First-principles data

[r²SCAN] platinum monosulfide (PtS) (space group P42/m, No. 84), (001)-plane biaxial strain: -1.5% (remark: without LO-TO splitting): highest Γ-point phonon frequency = 445 1/cm
[MACE-MPA-0 (machine-learned potential)] Si2CGe (space group Fmm2, No. 42), uniaxially strained by -2.4% along [001] (remark: without LO-TO splitting): highest Γ-point phonon frequency = 479 1/cm